Relaxed structures from a DFT study of a Ga vacancy near the interface of SiO2 on the polar faces of GaN

They can include metastable forms and reference structures, such as a clean host or a free molecule. Learned potentials proposed many of the starting structures, and made any amorphous part.

A periodic cell (Ga78H6N75O73Si33, charge +1, net moment 4 μB), relaxed in HSE06:
265
Lattice="11.4786 0 0 -0.4415 11.4701 0 0.483 -0.349 25.1699" pbc="T T T"
N 2.296 8.858 0.443
N 8.446 7.212 0.505
N 4.583 11.124 0.61
N 9.366 4.189 0.701
N 6.237 4.887 0.748
N 3.213 5.743 0.722
N 0.108 6.489 0.721
N 5.403 8.018 0.688
N 1.881 0.471 0.85
N 1.001 3.472 0.843
N 10.697 9.575 0.819
N 10.301 1.197 0.909
N 7.183 1.933 0.905
N 7.709 10.359 0.854
N 4.101 2.727 0.97
Ga 1.87 7.073 1.24
Ga 10.236 7.749 1.231
Ga 4.069 9.358 1.205
Ga 3.708 0.889 1.35
Ga 11.11 4.739 1.339
Ga 8.002 5.441 1.256
Ga 7.188 8.554 1.318
Ga 1.014 10.101 1.298
Ga 6.747 0.12 1.383
Ga 8.963 2.438 1.431
Ga 2.752 3.998 1.423
Ga 4.992 6.211 1.361
Ga 0.551 1.708 1.493
Ga 5.867 3.194 1.526
Ga 9.442 10.898 1.488
N 10.229 7.789 3.226
N 4.082 9.321 3.213
N 6.738 0.125 3.348
N 3.664 0.894 3.337
N 11.132 4.718 3.302
N 8.045 5.502 3.254
N 4.972 6.265 3.309
N 1.879 7.053 3.26
N 7.174 8.542 3.278
N 1.004 10.076 3.268
N 0.57 1.681 3.419
N 8.936 2.44 3.387
N 5.852 3.199 3.443
N 2.75 3.983 3.363
N 9.404 10.85 3.417
Ga 0.094 6.525 3.833
Ga 9.358 4.242 3.947
Ga 3.196 5.781 3.906
Ga 8.489 7.267 3.923
Ga 5.401 8.055 3.914
Ga 2.334 8.823 3.882
Ga 10.728 9.547 3.932
Ga 1.897 0.379 3.957
Ga 10.274 1.175 4.014
Ga 7.175 1.905 4.003
Ga 4.068 2.683 3.998
Ga 0.986 3.476 3.983
Ga 6.301 5.004 3.973
Ga 7.622 10.321 3.962
Ga 4.532 11.083 3.953
N 3.38 5.61 5.841
N -0.141 6.448 5.787
N 2.397 9.051 5.83
N 1.883 0.381 5.918
N 7.157 1.915 5.942
N 0.987 3.453 5.923
N 9.348 4.233 5.904
N 6.3 5.001 5.927
N 8.478 7.279 5.894
N 5.418 8.05 5.898
N 10.732 9.562 5.896
N 7.623 10.325 5.924
N 4.54 11.09 5.924
N 10.274 1.164 5.966
N 4.066 2.684 5.955
Ga 8.919 2.441 6.533
Ga 11.122 4.667 6.543
Ga 9.395 10.828 6.543
Ga 6.75 0.133 6.568
Ga 3.641 0.883 6.559
Ga 0.578 1.664 6.566
Ga 5.847 3.215 6.555
Ga 2.721 3.948 6.588
Ga 8.049 5.507 6.588
Ga 5.025 6.292 6.606
Ga 10.214 7.835 6.552
Ga 7.178 8.557 6.572
Ga 4.154 9.316 6.605
Ga 0.962 10.105 6.607
N 6.761 0.134 8.523
N 3.638 0.892 8.51
N 0.603 1.665 8.521
N 8.915 2.446 8.46
N 5.84 3.225 8.502
N 2.713 3.997 8.512
N 11.133 4.694 8.469
N 10.248 7.804 8.488
N 7.189 8.555 8.536
N 9.433 10.804 8.492
N 8.032 5.506 8.551
N 4.996 6.272 8.552
N 1.928 7.037 8.643
N 4.133 9.313 8.559
N 1.007 10.094 8.564
Ga 10.264 1.168 9.015
Ga 0.109 6.501 8.96
Ga 7.161 1.943 9.132
Ga 4.054 2.712 9.072
Ga 9.359 4.208 9.129
Ga 4.549 11.137 9.139
Ga 1.904 0.404 9.245
Ga 0.972 3.448 9.205
Ga 3.253 5.729 9.211
Ga 8.497 7.28 9.203
Ga 5.464 8.026 9.235
Ga 2.347 8.843 9.171
Ga 10.74 9.544 9.227
Ga 7.672 10.34 9.17
Ga 6.273 4.973 9.25
N 0.238 6.523 10.835
N 10.235 1.182 10.887
N 3.991 2.757 10.951
N 7.128 1.956 11.076
N 9.361 4.205 11.059
N 3.239 5.755 11.128
N 2.386 8.812 11.112
N 7.746 10.367 11.112
N 4.538 11.152 11.114
N 0.897 3.426 11.213
N 8.514 7.27 11.169
N 5.489 8.053 11.24
N 1.932 0.41 11.29
N 6.224 4.952 11.255
N 10.795 9.486 11.254
Ga 4.142 9.348 11.508
Ga 11.108 4.841 11.593
Ga 6.807 0.162 11.702
Ga 0.429 1.567 11.718
Ga 8.925 2.414 11.659
Ga 5.724 3.115 11.733
Ga 10.355 7.596 11.665
Ga 9.539 10.91 11.681
Ga 3.754 1.05 11.753
Ga 2.717 3.985 11.805
Ga 8.027 5.449 11.768
Ga 1.903 7.002 11.781
Ga 7.281 8.622 11.892
Ga 1.097 10.042 11.94
Ga 4.929 6.264 11.98
O 10.631 6.063 13.025
O 10.973 0.347 13.171
O 4.884 2.051 13.205
H 2.716 3.902 13.331
H 1.645 6.937 13.287
O 6.649 -0.172 13.435
O 8.951 1.994 13.416
O 8.206 5.306 13.551
O 7.419 8.947 13.677
O 1.482 9.779 13.677
O 4.808 6.383 13.794
Si 9.834 0.94 14.245
Si 9.623 5.586 14.235
Si 7.086 10.363 14.4
O 8.514 11.127 14.718
Si 4.966 2.424 14.816
O 6.068 3.631 14.873
O 10.182 4.257 14.931
O 3.154 8.064 14.902
Si 2.394 9.488 14.96
O 3.566 10.62 14.972
Si 3.934 6.667 15.125
O 3.519 2.912 15.333
O 2.826 5.476 15.303
O 9.636 6.825 15.27
O 10.593 1.69 15.452
O 5.434 1.191 15.731
O 0.996 3.494 15.681
O 6.123 10.248 15.707
Si 10.908 3.212 15.926
Si 2.502 4.021 15.931
O 7.382 5.838 16.019
Si 4.753 11.074 15.983
Si 6.787 4.314 16.162
O 1.543 9.559 16.314
Si 8.53 6.936 16.436
O 4.785 6.778 16.537
O 7.914 3.298 16.697
O 8.204 8.512 16.659
O 10.508 9.859 16.855
O 5.632 4.443 17.293
O 10.355 3.357 17.455
O 2.631 4.127 17.511
Si 0.497 9.581 17.516
Si 9.033 9.64 17.493
O 4.259 10.804 17.494
O 8.121 10.962 17.681
Si 5.279 5.931 17.853
O 9.124 6.454 17.857
Si 8.829 3.2 18.039
O 0.532 8.157 18.305
O 0.905 10.785 18.535
O 6.614 6.422 18.677
O 8.587 1.813 18.808
Si 2.758 4.865 18.922
O 4.076 5.814 18.918
Si 4.897 -0.185 19.027
Si 8.025 0.313 18.987
O 9.392 9.196 19.013
O 8.366 4.354 19.087
Si 8.144 5.96 19.053
O 6.438 0.267 19.153
O 1.47 5.797 19.216
O 4.008 1.147 19.287
Si 0.997 7.294 19.598
O 2.917 3.648 19.948
O 4.043 10.038 20.005
Si 1.203 -0.143 20.06
O 2.272 8.045 20.243
O 1.654 1.396 20.273
Si 3.134 2.091 20.28
O 8.169 11.085 20.334
O 8.609 6.616 20.445
Si 9.444 10.103 20.36
O 10.711 11.09 20.5
O 11.238 7.135 20.654
Si 2.88 9.373 20.932
O 1.7 10.468 21.049
Si 9.771 7.364 21.286
O 9.476 8.946 21.474
O 3.953 2.192 21.668
O 5.348 0.049 22.342
O 3.245 8.93 22.463
Si 4.822 1.483 22.805
O 9.65 6.758 22.815
O 5.72 8.963 23.421
O 4.924 4.493 23.505
O 1.13 7.646 23.521
O 6.025 2.248 23.584
O 9.774 2.234 23.622
O 8.358 4.422 23.642
O 11.054 4.597 23.555
O 2.326 5.041 23.572
O 1.112 1.182 23.745
O 6.964 6.565 23.653
O 7.782 -0.243 23.828
O 4.264 6.921 23.814
O 8.304 8.636 23.838
Si 2.296 8.7 23.771
O 9.901 10.649 23.846
Ga 5.599 10.704 23.776
Ga 0.762 5.898 23.915
Si 8.518 7.051 23.929
O 1.651 10.197 23.884
O 3.692 1.037 23.952
Si 9.783 3.771 24.044
Ga 6.599 4.006 23.957
Ga 10.845 0.892 24.096
Si 3.775 5.39 24.088
Si 5.73 7.56 24.086
Si 2.31 0.279 24.257
Si 8.435 10.167 24.253
H 1.497 3.06 24.992
H 11.119 9.357 24.975
H 7.633 1.55 25.051
H 4.672 2.392 25.125

A periodic cell (Ga78H6N75O73Si33, net moment 3 μB), relaxed in HSE06:
265
Lattice="11.4786 0 0 -0.4415 11.4701 0 0.483 -0.349 25.1699" pbc="T T T"
N 2.296 8.86 0.443
N 8.447 7.216 0.509
N 4.582 11.126 0.619
N 9.367 4.194 0.704
N 3.214 5.742 0.72
N 0.109 6.49 0.721
N 5.401 8.02 0.697
N 6.236 4.89 0.753
N 10.7 9.578 0.826
N 1.88 0.469 0.856
N 10.301 1.201 0.915
N 7.183 1.936 0.911
N 1.002 3.475 0.853
N 7.708 10.363 0.855
N 4.098 2.73 0.978
Ga 10.242 7.749 1.247
Ga 4.064 9.358 1.228
Ga 8.001 5.445 1.268
Ga 1.872 7.072 1.26
Ga 7.187 8.557 1.33
Ga 1.019 10.097 1.32
Ga 6.746 0.123 1.398
Ga 3.707 0.893 1.368
Ga 8.963 2.443 1.442
Ga 2.753 4.007 1.445
Ga 11.112 4.744 1.356
Ga 4.985 6.212 1.38
Ga 0.553 1.711 1.505
Ga 5.866 3.197 1.537
Ga 9.444 10.9 1.497
N 1.882 7.053 3.245
N 10.235 7.787 3.232
N 4.078 9.321 3.223
N 3.665 0.897 3.345
N 11.133 4.723 3.31
N 8.044 5.504 3.259
N 4.967 6.267 3.318
N 7.177 8.544 3.282
N 1.009 10.071 3.28
N 6.737 0.127 3.355
N 0.572 1.68 3.424
N 8.937 2.444 3.393
N 5.852 3.202 3.449
N 2.751 3.992 3.375
N 9.405 10.853 3.419
Ga 0.112 6.53 3.866
Ga 8.496 7.269 3.934
Ga 5.401 8.056 3.925
Ga 2.332 8.805 3.934
Ga 10.73 9.547 3.942
Ga 1.899 0.375 3.971
Ga 10.276 1.177 4.024
Ga 7.174 1.908 4.013
Ga 4.065 2.692 4.013
Ga 0.988 3.479 3.995
Ga 9.362 4.248 3.96
Ga 6.296 5.01 3.987
Ga 3.186 5.795 3.968
Ga 7.623 10.322 3.972
Ga 4.528 11.081 3.968
N -0.096 6.462 5.801
N 1.881 0.376 5.925
N 7.159 1.919 5.948
N 0.987 3.452 5.927
N 9.354 4.237 5.912
N 6.3 5.009 5.933
N 3.312 5.683 5.877
N 8.488 7.284 5.899
N 5.427 8.055 5.898
N 2.382 8.973 5.858
N 10.731 9.566 5.897
N 7.627 10.328 5.928
N 4.542 11.089 5.932
N 10.275 1.166 5.971
N 4.061 2.691 5.963
Ga 8.923 2.448 6.535
Ga 11.137 4.69 6.538
Ga 10.241 7.826 6.547
Ga 9.402 10.827 6.544
Ga 6.747 0.132 6.567
Ga 3.641 0.886 6.555
Ga 0.585 1.666 6.566
Ga 5.843 3.224 6.553
Ga 2.723 4.003 6.573
Ga 8.048 5.512 6.588
Ga 4.977 6.292 6.587
Ga 7.179 8.555 6.57
Ga 4.122 9.297 6.589
Ga 0.987 10.071 6.59
N 6.766 0.137 8.524
N 3.641 0.893 8.509
N 0.604 1.665 8.523
N 8.918 2.448 8.463
N 5.843 3.226 8.503
N 2.716 3.996 8.507
N 11.137 4.699 8.469
N 5.004 6.271 8.544
N 10.255 7.803 8.487
N 7.197 8.556 8.536
N 9.433 10.807 8.494
N 8.036 5.507 8.553
N 1.938 7.037 8.568
N 4.14 9.316 8.555
N 1.009 10.094 8.555
Ga 0.142 6.509 8.945
Ga 10.266 1.169 9.011
Ga 7.162 1.945 9.127
Ga 4.051 2.717 9.06
Ga 9.367 4.213 9.123
Ga 2.345 8.82 9.124
Ga 4.55 11.133 9.124
Ga 1.905 0.396 9.227
Ga 0.977 3.452 9.189
Ga 6.272 4.978 9.239
Ga 3.243 5.746 9.169
Ga 8.506 7.281 9.195
Ga 5.465 8.022 9.215
Ga 10.747 9.543 9.211
Ga 7.673 10.339 9.165
N 0.227 6.519 10.828
N 10.235 1.181 10.887
N 3.991 2.754 10.944
N 7.128 1.954 11.075
N 9.36 4.204 11.059
N 3.237 5.757 11.101
N 2.379 8.807 11.082
N 7.744 10.367 11.112
N 4.538 11.15 11.107
N 0.899 3.426 11.206
N 8.513 7.27 11.17
N 5.489 8.05 11.23
N 10.794 9.485 11.246
N 1.931 0.406 11.282
N 6.223 4.952 11.252
Ga 4.133 9.34 11.468
Ga 11.108 4.843 11.582
Ga 10.355 7.594 11.647
Ga 6.803 0.159 11.694
Ga 3.75 1.045 11.73
Ga 0.435 1.57 11.697
Ga 8.925 2.413 11.655
Ga 5.722 3.116 11.719
Ga 9.541 10.907 11.672
Ga 2.719 3.992 11.785
Ga 8.025 5.448 11.763
Ga 1.898 7 11.752
Ga 7.276 8.62 11.883
Ga 1.1 10.033 11.917
Ga 4.921 6.264 11.958
O 10.637 6.051 13.031
O 10.964 0.334 13.172
O 4.882 2.053 13.203
H 2.723 3.92 13.314
H 1.661 6.942 13.265
O 6.653 -0.154 13.435
O 8.953 1.997 13.417
O 8.203 5.305 13.55
O 7.408 8.953 13.673
O 1.487 9.774 13.661
O 4.8 6.376 13.783
Si 9.832 0.935 14.239
Si 9.622 5.582 14.229
Si 7.081 10.369 14.393
O 8.507 11.13 14.73
Si 4.961 2.422 14.807
O 6.064 3.628 14.877
O 10.168 4.257 14.948
O 3.158 8.065 14.906
Si 2.39 9.485 14.947
O 3.556 10.623 14.976
Si 3.933 6.663 15.113
O 3.516 2.913 15.332
O 2.82 5.478 15.304
O 9.631 6.823 15.267
O 10.591 1.685 15.451
O 5.424 1.193 15.734
O 0.99 3.493 15.681
O 6.117 10.25 15.703
Si 10.902 3.206 15.924
Si 2.497 4.021 15.924
O 7.378 5.833 16.024
Si 4.748 11.075 15.98
Si 6.785 4.308 16.162
O 1.532 9.55 16.301
Si 8.528 6.932 16.431
O 4.787 6.769 16.528
O 7.912 3.293 16.7
O 8.198 8.507 16.66
O 10.504 9.854 16.857
O 5.634 4.436 17.299
O 10.355 3.346 17.459
O 2.625 4.126 17.507
Si 0.496 9.575 17.509
Si 9.027 9.636 17.49
O 4.259 10.8 17.494
O 8.118 10.96 17.682
Si 5.278 5.926 17.847
O 9.122 6.452 17.855
Si 8.828 3.196 18.04
O 0.531 8.153 18.304
O 0.911 10.78 18.526
O 6.611 6.42 18.676
O 8.581 1.811 18.812
Si 2.758 4.862 18.917
O 4.074 5.813 18.912
Si 4.896 -0.192 19.027
Si 8.023 0.308 18.989
O 9.384 9.19 19.011
O 8.366 4.352 19.086
Si 8.143 5.959 19.051
O 6.437 0.258 19.156
O 1.47 5.793 19.218
O 4.009 1.142 19.286
Si 0.995 7.291 19.599
O 2.922 3.642 19.942
O 4.041 10.032 20.006
Si 1.206 -0.148 20.052
O 2.269 8.042 20.242
O 1.655 1.393 20.263
Si 3.136 2.086 20.28
O 8.171 11.083 20.334
O 8.607 6.616 20.442
Si 9.444 10.099 20.357
O 10.712 11.086 20.484
O 11.233 7.129 20.651
Si 2.88 9.368 20.939
O 1.699 10.465 21.043
Si 9.768 7.359 21.291
O 9.481 8.944 21.47
O 3.952 2.185 21.667
O 5.343 0.045 22.355
O 3.243 8.925 22.465
Si 4.82 1.481 22.813
O 9.641 6.758 22.815
O 5.72 8.966 23.429
O 4.925 4.498 23.5
O 1.132 7.648 23.52
O 9.784 2.241 23.619
O 6.025 2.252 23.581
O 8.355 4.418 23.642
O 11.049 4.607 23.55
O 2.329 5.045 23.566
O 1.113 1.18 23.746
O 6.965 6.573 23.66
O 7.779 -0.242 23.826
O 4.266 6.923 23.816
O 8.311 8.644 23.834
Si 2.298 8.7 23.783
Ga 5.594 10.705 23.797
O 9.898 10.658 23.844
Ga 0.766 5.9 23.93
Si 8.518 7.059 23.939
O 1.659 10.202 23.878
O 3.688 1.047 23.957
Ga 6.596 4.01 23.971
Ga 10.846 0.898 24.11
Si 9.784 3.777 24.051
Si 3.776 5.391 24.094
Si 5.728 7.564 24.099
Si 2.31 0.28 24.268
Si 8.434 10.173 24.258
H 1.501 3.065 25.002
H 11.127 9.356 24.982
H 7.634 1.552 25.057
H 4.661 2.395 25.134

A periodic cell (Ga78H6N75O73Si33, net moment 1 μB), relaxed in HSE06:
265
Lattice="11.4786 0 0 -0.4415 11.4701 0 0.483 -0.349 25.1699" pbc="T T T"
N 2.296 8.859 0.444
N 8.447 7.216 0.507
N 4.582 11.121 0.62
N 9.367 4.192 0.701
N 3.214 5.742 0.722
N 0.109 6.49 0.723
N 5.401 8.021 0.695
N 1.002 3.472 0.849
N 6.238 4.888 0.751
N 10.703 9.578 0.824
N 1.882 0.466 0.856
N 10.302 1.2 0.913
N 7.183 1.933 0.909
N 7.709 10.362 0.854
N 4.099 2.726 0.977
Ga 10.241 7.752 1.242
Ga 4.061 9.355 1.239
Ga 11.112 4.741 1.35
Ga 8.002 5.444 1.264
Ga 1.873 7.077 1.264
Ga 7.186 8.557 1.329
Ga 1.023 10.093 1.332
Ga 6.745 0.121 1.399
Ga 3.708 0.888 1.371
Ga 8.963 2.44 1.44
Ga 2.753 4.001 1.436
Ga 4.99 6.213 1.372
Ga 0.555 1.707 1.504
Ga 5.867 3.195 1.533
Ga 9.445 10.898 1.496
N 1.881 7.056 3.25
N 10.232 7.789 3.228
N 4.074 9.317 3.227
N 3.665 0.894 3.346
N 11.132 4.72 3.306
N 8.045 5.505 3.256
N 4.972 6.267 3.312
N 7.176 8.545 3.281
N 1.012 10.067 3.284
N 6.736 0.126 3.354
N 0.573 1.68 3.424
N 8.936 2.443 3.391
N 5.852 3.201 3.447
N 2.752 3.987 3.37
N 9.405 10.853 3.418
Ga 0.108 6.532 3.842
Ga 3.188 5.795 3.924
Ga 8.493 7.272 3.93
Ga 5.398 8.061 3.925
Ga 10.735 9.549 3.943
Ga 1.899 0.369 3.977
Ga 10.277 1.176 4.021
Ga 7.174 1.905 4.011
Ga 4.067 2.685 4.007
Ga 0.988 3.477 3.99
Ga 9.36 4.246 3.954
Ga 6.299 5.008 3.981
Ga 2.333 8.811 4.007
Ga 7.624 10.323 3.971
Ga 4.527 11.074 3.974
N 3.369 5.623 5.846
N 11.336 6.447 5.785
N 1.879 0.384 5.927
N 7.161 1.921 5.947
N 0.985 3.455 5.926
N 9.349 4.237 5.908
N 6.301 5.008 5.93
N 8.482 7.287 5.897
N 5.424 8.061 5.898
N 2.36 8.872 5.901
N 10.737 9.57 5.896
N 7.632 10.333 5.927
N 4.551 11.094 5.934
N 10.274 1.171 5.969
N 4.066 2.69 5.96
Ga 3.641 0.874 6.55
Ga 8.921 2.445 6.534
Ga 11.125 4.673 6.542
Ga 10.228 7.844 6.545
Ga 9.411 10.829 6.541
Ga 6.746 0.132 6.565
Ga 0.586 1.657 6.564
Ga 5.847 3.221 6.553
Ga 2.72 3.961 6.583
Ga 8.05 5.516 6.586
Ga 5.011 6.307 6.592
Ga 7.172 8.565 6.567
Ga 4.065 9.292 6.563
Ga 1.037 10.036 6.563
N 6.768 0.14 8.524
N 3.642 0.896 8.507
N 0.603 1.671 8.523
N 8.918 2.452 8.462
N 5.843 3.23 8.503
N 2.716 3.999 8.509
N 11.135 4.7 8.47
N 5.003 6.275 8.544
N 10.252 7.807 8.485
N 7.196 8.56 8.534
N 9.435 10.81 8.493
N 8.036 5.51 8.551
N 1.933 7.037 8.623
N 4.138 9.318 8.555
N 1.011 10.098 8.553
Ga 10.267 1.172 9.01
Ga 0.122 6.51 8.953
Ga 7.163 1.946 9.127
Ga 4.055 2.714 9.062
Ga 9.363 4.214 9.125
Ga 2.348 8.839 9.131
Ga 4.552 11.132 9.117
Ga 1.904 0.396 9.22
Ga 0.975 3.453 9.196
Ga 6.274 4.98 9.241
Ga 3.255 5.738 9.188
Ga 8.502 7.287 9.195
Ga 5.462 8.034 9.212
Ga 10.753 9.551 9.205
Ga 7.675 10.344 9.162
N 0.23 6.522 10.832
N 10.236 1.185 10.886
N 3.992 2.758 10.946
N 7.129 1.959 11.074
N 9.361 4.207 11.06
N 3.24 5.758 11.112
N 2.381 8.811 11.092
N 7.746 10.37 11.11
N 4.54 11.154 11.104
N 0.899 3.43 11.209
N 8.514 7.273 11.169
N 5.49 8.053 11.23
N 10.796 9.488 11.246
N 1.932 0.409 11.282
N 6.224 4.955 11.252
Ga 4.137 9.346 11.469
Ga 11.109 4.845 11.587
Ga 10.356 7.601 11.649
Ga 6.803 0.162 11.691
Ga 3.75 1.046 11.728
Ga 0.436 1.571 11.699
Ga 8.925 2.416 11.655
Ga 5.724 3.118 11.722
Ga 9.541 10.909 11.669
Ga 2.72 3.992 11.792
Ga 8.027 5.452 11.763
Ga 1.902 7.006 11.76
Ga 7.277 8.624 11.882
Ga 1.101 10.038 11.921
Ga 4.926 6.269 11.964
O 10.637 6.055 13.031
O 10.966 0.339 13.171
O 4.884 2.058 13.203
H 2.72 3.916 13.321
H 1.657 6.94 13.27
O 6.655 -0.151 13.433
O 8.955 2.002 13.418
O 8.204 5.309 13.55
O 7.411 8.956 13.671
O 1.482 9.775 13.667
O 4.802 6.38 13.787
Si 9.833 0.939 14.24
Si 9.623 5.586 14.23
Si 7.082 10.373 14.391
O 8.508 11.133 14.729
Si 4.963 2.424 14.808
O 6.065 3.631 14.878
O 10.171 4.261 14.947
O 3.156 8.066 14.908
Si 2.389 9.487 14.95
O 3.556 10.624 14.976
Si 3.933 6.666 15.117
O 3.516 2.914 15.333
O 2.821 5.479 15.306
O 9.631 6.826 15.268
O 10.591 1.688 15.451
O 5.425 1.194 15.733
O 0.991 3.495 15.684
O 6.118 10.252 15.7
Si 10.902 3.209 15.925
Si 2.498 4.022 15.927
O 7.379 5.835 16.024
Si 4.748 11.076 15.979
Si 6.785 4.311 16.163
O 1.534 9.553 16.305
Si 8.528 6.935 16.432
O 4.786 6.771 16.532
O 7.912 3.295 16.7
O 8.197 8.509 16.661
O 10.503 9.857 16.857
O 5.634 4.439 17.3
O 10.354 3.349 17.459
O 2.628 4.125 17.509
Si 0.495 9.578 17.511
Si 9.027 9.639 17.492
O 4.262 10.8 17.493
O 8.116 10.961 17.683
Si 5.278 5.928 17.85
O 9.122 6.453 17.855
Si 8.828 3.198 18.041
O 0.53 8.156 18.306
O 0.908 10.784 18.527
O 6.611 6.422 18.677
O 8.581 1.812 18.812
Si 2.757 4.862 18.92
O 4.074 5.812 18.915
Si 4.894 -0.19 19.027
Si 8.022 0.31 18.99
O 9.383 9.193 19.012
O 8.366 4.354 19.087
Si 8.143 5.961 19.052
O 6.435 0.263 19.157
O 1.469 5.794 19.215
O 4.006 1.143 19.281
Si 0.996 7.292 19.599
O 2.919 3.643 19.945
O 4.039 10.035 20.006
Si 1.205 -0.147 20.054
O 2.273 8.041 20.24
O 1.657 1.392 20.269
Si 3.137 2.087 20.28
O 8.169 11.084 20.335
O 8.609 6.618 20.442
Si 9.443 10.101 20.358
O 10.709 11.091 20.485
O 11.235 7.13 20.651
Si 2.879 9.367 20.939
O 1.695 10.46 21.042
Si 9.77 7.361 21.291
O 9.483 8.946 21.471
O 3.961 2.184 21.662
O 5.343 0.04 22.357
O 3.243 8.922 22.464
Si 4.824 1.479 22.812
O 9.642 6.759 22.814
O 5.722 8.963 23.422
O 4.925 4.495 23.504
O 1.131 7.648 23.521
O 6.029 2.248 23.579
O 9.788 2.24 23.616
O 8.356 4.416 23.639
O 11.05 4.608 23.551
O 2.33 5.044 23.567
O 1.115 1.179 23.748
O 6.965 6.572 23.659
O 7.777 -0.243 23.826
O 4.266 6.921 23.816
O 8.312 8.644 23.832
Si 2.299 8.7 23.785
Ga 5.592 10.7 23.8
O 9.897 10.659 23.841
Ga 0.768 5.9 23.931
Si 8.518 7.06 23.938
O 1.662 10.202 23.874
O 3.688 1.049 23.954
Si 9.785 3.776 24.048
Ga 6.598 4.006 23.968
Ga 10.848 0.897 24.109
Si 3.776 5.39 24.095
Si 5.729 7.564 24.098
Si 2.312 0.278 24.269
Si 8.434 10.173 24.258
H 1.499 3.059 24.998
H 11.135 9.358 24.981
H 7.632 1.548 25.055
H 4.662 2.387 25.133
